Calculated properties

trigonal hafnium zirconium titanium telluride (HfZrTiTe6) (P3m1) was studied in rev-vdW-DF2, where its theoretical electronic band gap equals 0.00 eV.